formula & symmetry & case & theory & remark & result \\
\hline
bare Mo(110) & - & C atom (in C6H14N; bonded to H, N and 2 C; one of 2 alike) of the adsorbed product of the step SiH3(NiPr2) → SiH3* + NiPr2*, coverage 0.89 per nm² & RPBE ΔSCF on r²SCAN+rVV10 geometries & its lab check passed, but had no case like this; the product may have lower forms & C 1s BE (vs. E$_F$, one-point calibration to experiment) 285.60 eV \\
SiC & P63mc & recoiling C atom, 4H polytype, on one of the polytype's inequivalent sites, bonded to 4 Si, 192-atom cell at 0 K, kicked about 3° off the line of one of its bonds, towards that neighbour, 3° from pointing at a bonded neighbour, 68° from the c axis, on a line that passes 0.1 Å from the Si atom 1.9 Å ahead & r²SCAN molecular dynamics & not checked against measurements & total formation energy of the relaxed defects left by a recoil of 42.8 eV 15.73 eV \\
amorphous InGaZnO4 with 6.9 OH per nm² & - & N atom (bonded to 2 C and Sn; accepting an H bond from O) of intact adsorbed Sn(NMe2)4, coverage 0.86 per nm² & PBEsol ΔSCF on r²SCAN+rVV10 geometries & its lab check passed, but had no case like this; one small patch, and a learned potential made the glass; the surface is metastable, as it has a lower form; at best metastable, as a reacted form is lower & N 1s BE (vs. E$_{vac}$ of the adsorbate-free surface, one-point calibration to experiment) 403.57 eV \\
a free-standing (001) film of 6 cation layers cut from monoclinic (P21/c) HfO2 & - & with 1 × (O replaced by NH) on each face per 26 Å² cell & r²SCAN+rVV10 & not checked against measurements & average metal–oxygen bond distance for surface O bonded to 4 cations 2.22 Å; mean QTAIM charge of surface O with 4 nearest-neighbour cations -1.37 e \\
amorphous In-Zn-O with In:Zn = 1:3 & - & In atom (bonded to 6 O; 3.36 Å from the defect) at interstitial H (charge +1; as a hydroxyl; nearest metals Zn at 2.5 Å, Zn at 2.5 Å, Zn at 2.6 Å, Zn at 2.6 Å and Zn at 2.6 Å) & HSE06 on r²SCAN geometries & such values missed their lab check, which had only other elements; a learned potential made the glass; includes a lasting rearrangement of the glass & ¹¹⁵In quadrupolar coupling constant C_Q -189 MHz \\
Zn and Zr co-doped wurtzite GaN (8.33% and 8.33% of cation sites, respectively) & - & stress-free, single Ga$_{40}$Zn$_4$Zr$_4$N$_{48}$ special quasirandom structure, collective polarization reversal through the hexagonal-BN-like intermediate & HSE06 on r²SCAN+rVV10 geometries & - & calculated energy gap (at the transition state) 2.51 eV \\
cassiterite (tin dioxide) & - & As$_{O}$ & DD-RSH-CAM & - & As–O nearest-neighbour bond length for charge +5 1.75 Å; As off-site displacement, q = +5 1.59 Å; As–O nearest-neighbour bond length for charge +3 1.80 Å; As off-site displacement, q = +3 1.33 Å; As–O nearest-neighbour bond length for charge +1 1.85 Å; As off-site displacement, q = +1 0.88 Å \\
amorphous In-Ga-Zn oxide (In:Ga:Zn = 1:4:1) & - & H atom (neighbours Ga at 1.65 Å (which has 3 O), Ga at 1.88 Å (3 O); nearest O at 2.63 and 2.76 Å) at an O vacancy holding one H (charge 0; as H on metal; the missing O was bonded to 2 Ga and 1 Zn; nearest metals Ga at 1.7 Å, Ga at 2.0 Å, Zn at 2.2 Å, Ga at 3.3 Å and Ga at 3.3 Å) & LAK on r²SCAN geometries & a learned potential made the glass; it may ionize in a larger cell; this form is never the stable one in HSE06 & s contribution to the local spin moment in the PAW sphere 0.019 electrons \\
amorphous Ga-Zn oxide (Ga:Zn = 1:1) & - & Ga atom (neighbours O at 1.81, 1.84, 1.88 and 1.90 Å; nearest metal Zn at 3.03 Å; 4.19 Å from the defect) at an O vacancy (charge +1; the missing O was bonded to 2 Ga and 1 Zn; nearest metals Ga at 1.6 Å, Ga at 1.8 Å, Zn at 2.5 Å, Ga at 3.0 Å and Zn at 3.3 Å) & HSE06 on r²SCAN geometries & not checked against measurements; a learned potential made the glass; this method's Ga and In couplings were 30 to 70% too small in two measured radicals; the isotropic part lacks core polarization; this form is never the stable one in HSE06 & A$_{iso}$(⁶⁹Ga) 66.5 MHz; ⁶⁹Ga principal hyperfine coupling (smallest in magnitude) 62.0 MHz; ⁶⁹Ga HFC tensor principal value of intermediate magnitude 62.4 MHz; principal value of A(⁶⁹Ga) with the largest magnitude 75.2 MHz \\
Ru(C2H5)Cp(CO)2 adsorbed on Ru(10-15) precovered with 5.9 O per nm² & - & surface cell area 1.69 nm² & optB88-vdW//rev-vdW-DF2 & the same calculation in rev-vdW-DF2 missed its lab check on clean surfaces; the layer rearranges into a higher form than its reference, and a lower one may exist; the search may have missed a lower arrangement of the layer & adsorption energy (negative values indicate binding) -2.51 eV; adsorption energy penalty vs. the clean surface (positive = weaker binding) 0.82 eV \\
boron–cadmium neutral-atom pair in isolation & - & unrestricted formalism, lowest electronic state obtained & scalar-relativistic MP2 & unlike r2SCAN's & excess of α over β electrons at an interatomic distance of 0.5 Å 1; excess of α over β electrons at an interatomic distance of 0.9 Å 1; excess of α over β electrons at an interatomic distance of 1.5 Å 1; excess of α over β electrons at an interatomic distance of 1.6 Å 1 \\
one N atom replacing one O atom in amorphous In-Ga-Zn oxide (In:Ga:Zn atomic ratio 3:2:1) & - & avg. over sites & DFT-r2SCAN & a learned potential made the glass; not checked against measurements, and a related check on crystals missed; a single hole may be bound too weakly & E$_{CBM}$ - E(1+/0) 0.78 eV; E$_{CBM}$ - E(0/1−) 0.57 eV; E(1+/0) - E$_{VBM}$ 0.55 eV; E(0/1−) - E$_{VBM}$ 0.77 eV \\